Calculated properties

When strontium antimonide (SrSb$_{5}$) (C2/m, no. 12) is calculated with r2SCAN+rVV10, the Drude plasma frequency is 5.09 eV, the v$_{F}$,rms is 9.14 ×10⁵ m/s, the λ × ρ$_{0}$ is 18.8 ×10⁻¹⁶ Ω m², the lowest Drude plasma frequency is 3.24 eV, the maximum plasma frequency is 6.00 eV and the ρ$_{0λ}$ along the best axis is 14.6 ×10⁻¹⁶ Ω m².

When intermetallic Sc$_{3}$Ag$_{2}$Al$_{4}$ (C2/m, no. 12) is calculated with r2SCAN, the Drude plasma frequency is 3.62 eV, the v$_{F}$,rms is 3.89 ×10⁵ m/s, the λ × ρ$_{0}$ is 15.7 ×10⁻¹⁶ Ω m², the lowest Drude plasma frequency is 3.15 eV, the maximum plasma frequency is 3.98 eV and the ρ$_{0λ}$ along the best axis is 13.3 ×10⁻¹⁶ Ω m².

We ran r2SCAN on intermetallic Pd$_{4}$Ga$_{3}$Al (R3, no. 146) and found that its Drude plasma frequency is 4.41 eV, its v$_{F}$,rms is 6.55 ×10⁵ m/s, its λ × ρ$_{0}$ is 17.3 ×10⁻¹⁶ Ω m², its lowest Drude plasma frequency is 4.29 eV, its maximum plasma frequency is 4.46 eV and its ρ$_{0λ}$ along the best axis is 16.9 ×10⁻¹⁶ Ω m².

When intermetallic BaRhIrGa$_{2}$ (P4/nmm, no. 129) is calculated with r2SCAN, the Drude plasma frequency is 3.46 eV, the v$_{F}$,rms is 4.69 ×10⁵ m/s, the λ × ρ$_{0}$ is 20.2 ×10⁻¹⁶ Ω m², the lowest Drude plasma frequency is 2.57 eV, the maximum plasma frequency is 3.83 eV and the ρ$_{0λ}$ along the best axis is 16.3 ×10⁻¹⁶ Ω m².